Simulation summary

additional Br atom in a-TaN, in one cell, at the most stable site, with nearby atoms Ta 2.63, Ta 2.70, Ta 2.70, N 2.72, N 2.76, N 2.95, N 2.99, Ta 3.12 Å away, without zero-point energy / PBEsol on rescaled r2SCAN geometries (remark: not checked against measurements; a site's energy may be too low, if the glass itself settled; a most stable site has a host atom moved to another place, and a lower one may have been missed; a learned potential made the glass) / dissolution energy per atom from gaseous Br₂ at the most stable site -0.70 eV
additional B atom in a-TiN, in one cell, at the most stable site, with nearby atoms N 1.49, Ti 2.14, Ti 2.23, Ti 2.33, Ti 2.38, Ti 2.56, Ti 2.73 Å away, without zero-point energy / r2SCAN (remark: not checked against measurements; the glass itself settled at a site, which makes this unsure; a most stable site has a host atom moved to another place, and a lower one may have been missed; a learned potential made the glass) / solution energy per atom at the lowest-energy site, referenced to α-rhombohedral B -0.18 eV
additional F atom in a-Ta₅₀C₂₅N₂₅, one simulation cell, energetically preferred site, four Ta atoms at 2.08, 2.14, 2.50 and 2.65 Å, ZPE neglected / r2SCAN (remark: not checked against measurements; a learned potential made the glass) / dissolution energy per atom from gaseous F₂ at the most stable site -3.76 eV
an extra S atom in amorphous TiSi, in one cell, at the most stable site, with nearby atoms Ti 2.28, Ti 2.30, Ti 2.38, Ti 2.50, Ti 2.54, Ti 2.69, Ti 2.72 Å away, without zero-point energy / PBEsol on rescaled r2SCAN geometries (remark: not checked against measurements; a site's energy may be too low, if the glass itself settled; a most stable site has a host atom moved to another place, and a lower one may have been missed; a learned potential made the glass) / E_sol (most stable site, per atom, vs. triplet S₂ gas) -2.69 eV